| compound | space group | functional | rigidity modulus [GPa] | Young's modulus (Y) [GPa] |
|---|---|---|---|---|
| Ba4Pt | R-3m | r2SCAN+rVV10 | 5 | 14 |
| Li2VO3 | #15 | r2SCAN+U | 79 | 192 |
| 2H-NbSe2 | - | r2SCAN meta-GGA | 19 | 49 |
| ZrNb7 | Im-3m | r2SCAN meta-GGA | 24 | 67 |
| CuPtTe2 | #164 | r2SCAN meta-GGA | 24 | 66.6 |
| Cs2Rh2CuZnAs2S2 | #115 | r2SCAN meta-GGA | 29 | 71 |
| Ca9Pd | #193 | r2SCAN meta-GGA | 9 | 23 |
| Fe2RuBe2Si3 | #123 | r2SCAN meta-GGA | 172 | 415 |
| MgZn2As2 | Ibca | r2SCAN meta-GGA | 33 | 84 |
| Mg6Pd3Sn | #164 | r2SCAN meta-GGA | 29 | 75 |
| BaCrP2O7 | #2 | r2SCAN+U | 31 | 79 |
| RbMn4O8 | C2/m | r2SCAN meta-GGA | 63 | 166 |
| Hf3CoRh2Bi3 | Imm2 | r2SCAN meta-GGA | 61 | 159 |
| NiCuBe2 | #225 | r2SCAN meta-GGA | 83 | 215 |
| KC4 | Immm | r2SCAN+rVV10 | 46 | 111 |
| Lu2Cu3GaO6 | #193 | r2SCAN+U | 43.3 | 118 |